Simulation summary

Hf6Ta19C21N6 (P-31m); DFT-r2SCAN; volume 11.6 Å³/atom
Sc₃In(SH)₄S₄ (#156); DFT-r2SCAN; theoretical electronic band gap 1.77 eV
YAuS₂ (#166); DFT-r2SCAN; volume 26.7 Å³/atom
KNbN₂ (#15); r²SCAN+rVV10; magnetic moment 0.00 Bohr magnetons per atom
LaPt (#62); DFT-r2SCAN; formation energy -1.28 eV per atom [expt.: LaPt (Cmcm): formation enthalpy -199 kJ/mol, or -1.03 eV/atom (298 K, high temperature calorimetry)]
Cu₂InAlO₄ (#13); DFT-r2SCAN; volume 11.7 Å³/atom
CeB (#63); DFT-r2SCAN; volume 20.2 Å³/atom
Ti₃Ga₂N₂ (#139); DFT-r2SCAN; D_calc 5.96 g/cm³; decomposition energy (negative if stable) 266 meV atom⁻¹; cohesive energy 5.26 eV per atom; DOS at EF 0.43 per eV per atom
Hf₃MoO₉ (#2); DFT-r2SCAN; D_calc 8.43 g/cm³; decomposition energy (negative if stable) 49 meV atom⁻¹; cohesive energy 7.09 eV per atom
Rb₃₂ThTi₇O₃₂ (#1), (100) surface plane; DFT-r2SCAN; E_surf 0.42 J/m2
Tl₂SiO₅ (#15); a fit to the RPA's screening (on r²SCAN's bands); screening wavenumber 1.33 Å⁻¹
Sr2BeTiO5 (Imma); DFT-r2SCAN; volume 11.8 Å³/atom